First-principles data

palladium indium arsenide Pd3InAs in P1, point defect Vac_In^{×} (site 1 of 2), 30-atom cell, chemical potentials of the pure elements / AM05 (remark: doubtful: it includes the strain energy of another functional's geometry) / E_form: 1.99 eV
ScSbS3 in P21/m, two-dimensional crystal, 1-layer-thick film / r²SCAN+D3(BJ) / ionization potential (IP): 5.80 eV
YSeO3F in P21/c, S substituting for Se, 1 in 4 / r2SCAN meta-GGA / calculated maximum bandgap in the neighbourhood of the Fermi energy: 4.408 eV / calculated E_gap (HOMO-LUMO): 4.408 eV
Ti-Nb-Fe compound TiNbFe4 in P-3m1, (10-10) facet, 4.0 Å thick / r2SCAN meta-GGA (remark: doubtful) / near-Fermi-level density of states (DOS, window half-width ≈ 0.2 eV): 1.177 states/eV per atom / spin polarization near EF: -38.91 % / max. atomic spin moment ms: 2.829 μB
Y-Ni-Ga compound Y2Ni2Ga in Immm / DFT-LDA / near-Fermi-level density of states (DOS, window half-width ≈ 0.2 eV): 0.738 states/eV per atom
barium magnesium antimonide BaMg2Sb2 in I4/mmm, point defect Vac_Sb^{×}, 45-atom cell, chemical potentials of the pure elements / DFT (PBEsol) / E_form: 2.30 eV
Y-Cu-Ga-Al compound Y3CuGa2Al3 in P-62m / r²SCAN+rVV10 / near-Fermi-level density of states (DOS, window half-width ≈ 0.2 eV): 0.415 states/eV per atom
silver gallium aluminum oxide Ag2GaAlO4 in I-4, point defect H_i^{×}, 32-atom cell, chemical potentials of the pure elements / BEEF-vdW (remark: doubtful: it includes the strain energy of another functional's geometry) / E_form: 0.93 eV
lanthanum hafnium oxide La4Hf3O12 in R-3 / DFT (PBEsol) / ΔHf: -3.64 eV per atom
delafossite silver indium oxide, point defect P_In, 1 in every 7 substituted / HSE06 hybrid DFT (remark: doubtful: it includes the strain energy of another functional's geometry) / substitution energy E_sub: 1.54 eV
L12 Ni3Ge in Pm-3m / DFT-LDA / near-Fermi-level density of states (DOS, window half-width ≈ 0.4 eV): 0.702 states/eV per atom
potassium iron ruthenium oxide K2FeRuO6 in R3m / r2SCAN meta-GGA / ΔHf: -1.40 eV per atom
Nb2Pt2S6TeSe in Cm / r²SCAN+D3(BJ) / ΔHf: -0.72 eV per atom
Ba2GaSnAs in P21/m, (100) surface, 22.6 Å film / HSE12s+SOC / ionization potential (IP): 3.03 eV
Pb2CdO2Cl2 in C2/m, two-dimensional crystal, 1-layer-thick film / r²SCAN+rVV10 / direction-averaged hole mass mh (harmonic mean): 2.095 m_0
zirconium rhenium sulfide ZrReS4, point defect Vac_Re^{×} in a sheet, 36-atom cell, chemical potentials of the pure elements / r2SCAN meta-GGA / E_form: 3.47 eV